DFT results

Q: What does r2SCAN-D4/SMD//B3LYP-D4 give for aqueous H<sub>2</sub>O<sub>2</sub> oxidation, with HCl participating, of the Si–Ge bond in a cluster mimicking SiGe (SiH<sub>2</sub>(GeH<sub>3</sub>)-GeH<sub>3</sub>) (one-step oxidation mechanism, with 3 additional explicit waters, etchant as a preformed complex at 1 M) (remark: this method missed its lab check; ωB97M-V's barriers for Ge and SiGe are far above those from measured etch rates)?
A: The Gibbs free energy of activation ΔG‡ at 25 °C for the greatest climb from the reactants or any previously reached minimum is 86.1 kJ/mol and the log10(k<sub>Eyring</sub>/s⁻¹) per bond at 25 °C with 1 mol/L pre-associated etchant is -2.3.